DFT results

According to scalar-relativistic r2SCAN, an isolated system of one neutral chromium atom and one neutral manganese atom (lowest electronic state found, classical scattering by the repulsive part of the potential, by centre-of-mass energy) (remark: not checked against measurements) has a momentum-transfer cross section (at 100 eV) of 2.77 Å², a momentum-transfer cross section (at 300 eV) of 1.76 Å², a momentum-transfer cross section (at 1000 eV) of 0.989 Å² and a momentum-transfer cross section (at 3000 eV) of 0.510 Å².
At the scalar-relativistic CCSD(T) level, an isolated system of one neutral rubidium atom and one neutral molybdenum atom (lowest electronic state found, classical scattering by the repulsive part of the potential, by centre-of-mass energy) (remark: not checked against measurements; less sure, as one determinant describes the pair poorly) shows a momentum-transfer cross section (at 100 eV) of 4.92 Å², a momentum-transfer cross section (at 300 eV) of 3.08 Å², a momentum-transfer cross section (at 1000 eV) of 1.65 Å² and a momentum-transfer cross section (at 3000 eV) of 0.854 Å².
According to scalar-relativistic PBE0, an isolated pair of neutral Ar and Re atoms (lowest electronic state found, classical scattering by the repulsive part of the potential, by centre-of-mass energy) (remark: not checked against measurements) has a momentum-transfer cross section (at 100 eV) of 4.25 Å², a momentum-transfer cross section (at 300 eV) of 2.63 Å², a momentum-transfer cross section (at 1000 eV) of 1.42 Å² and a momentum-transfer cross section (at 3000 eV) of 0.733 Å².
At the scalar-relativistic Hartree-Fock level, an isolated system of one neutral yttrium atom and one neutral platinum atom (lowest electronic state found, classical scattering by the repulsive part of the potential, by centre-of-mass energy) (remark: not checked against measurements) shows a momentum-transfer cross section (at 100 eV) of 4.99 Å², a momentum-transfer cross section (at 300 eV) of 3.33 Å², a momentum-transfer cross section (at 1000 eV) of 1.96 Å² and a momentum-transfer cross section (at 3000 eV) of 1.08 Å².
At the scalar-relativistic CCSD(T) level, an isolated pair of neutral Li and Tc atoms (lowest electronic state found, classical scattering by the repulsive part of the potential, by centre-of-mass energy) (remark: not checked against measurements) shows a momentum-transfer cross section (at 100 eV) of 1.92 Å², a momentum-transfer cross section (at 300 eV) of 1.01 Å², a momentum-transfer cross section (at 1000 eV) of 0.443 Å² and a momentum-transfer cross section (at 3000 eV) of 0.170 Å².
According to scalar-relativistic MP2, an isolated system of one neutral chromium atom and one neutral cobalt atom (lowest electronic state found, classical scattering by the repulsive part of the potential, by centre-of-mass energy) (remark: not checked against measurements; less sure, as one determinant describes the pair poorly; far from CCSD(T), as second order isn't enough) has a momentum-transfer cross section (at 100 eV) of 2.88 Å², a momentum-transfer cross section (at 300 eV) of 1.84 Å², a momentum-transfer cross section (at 1000 eV) of 1.01 Å² and a momentum-transfer cross section (at 3000 eV) of 0.531 Å².
According to scalar-relativistic r2SCAN, an isolated system of one neutral copper atom and one neutral palladium atom (lowest electronic state found, classical scattering by the repulsive part of the potential, by centre-of-mass energy) (remark: not checked against measurements) has a momentum-transfer cross section (at 100 eV) of 4.08 Å², a momentum-transfer cross section (at 300 eV) of 2.58 Å², a momentum-transfer cross section (at 1000 eV) of 1.42 Å² and a momentum-transfer cross section (at 3000 eV) of 0.780 Å².
According to scalar-relativistic CCSD(T), an isolated pair of neutral Se and Ru atoms (lowest electronic state found, classical scattering by the repulsive part of the potential, by centre-of-mass energy) (remark: not checked against measurements) has a momentum-transfer cross section (at 100 eV) of 4.44 Å², a momentum-transfer cross section (at 300 eV) of 2.89 Å², a momentum-transfer cross section (at 1000 eV) of 1.57 Å² and a momentum-transfer cross section (at 3000 eV) of 0.829 Å².
At the scalar-relativistic ωB97M-V level, an isolated system of one neutral sodium atom and one neutral niobium atom (lowest electronic state found, classical scattering by the repulsive part of the potential, by centre-of-mass energy) (remark: not checked against measurements) shows a momentum-transfer cross section (at 100 eV) of 3.44 Å², a momentum-transfer cross section (at 300 eV) of 1.90 Å², a momentum-transfer cross section (at 1000 eV) of 0.949 Å² and a momentum-transfer cross section (at 3000 eV) of 0.441 Å².
At the scalar-relativistic PBE0 level, an isolated system of one neutral titanium atom and one neutral cadmium atom (lowest electronic state found, classical scattering by the repulsive part of the potential, by centre-of-mass energy) (remark: not checked against measurements) shows a momentum-transfer cross section (at 100 eV) of 4.29 Å², a momentum-transfer cross section (at 300 eV) of 2.58 Å², a momentum-transfer cross section (at 1000 eV) of 1.39 Å² and a momentum-transfer cross section (at 3000 eV) of 0.718 Å².
At the scalar-relativistic r2SCAN level, an isolated system of one neutral fluorine atom and one neutral silicon atom (lowest electronic state found, classical scattering by the repulsive part of the potential, by centre-of-mass energy) (remark: not checked against measurements) shows a momentum-transfer cross section (at 100 eV) of 2.08 Å², a momentum-transfer cross section (at 300 eV) of 1.17 Å², a momentum-transfer cross section (at 1000 eV) of 0.477 Å² and a momentum-transfer cross section (at 3000 eV) of 0.191 Å².
According to scalar-relativistic CCSD(T), an isolated pair of neutral Ne and Xe atoms (lowest electronic state found, classical scattering by the repulsive part of the potential, by centre-of-mass energy) (remark: the same calculation in r2SCAN missed its lab check on noble gases' repulsion below 80 eV) has a momentum-transfer cross section (at 100 eV) of 3.62 Å², a momentum-transfer cross section (at 300 eV) of 2.16 Å² and a momentum-transfer cross section (at 1000 eV) of 1.07 Å².